When Ag₃InSc₄ (space group No. 166) is calculated with r2SCAN meta-GGA, the Im ε_inter at ħω = 3 eV is 7.4 and the Im ε_inter at ħω = 5 eV is 7.4.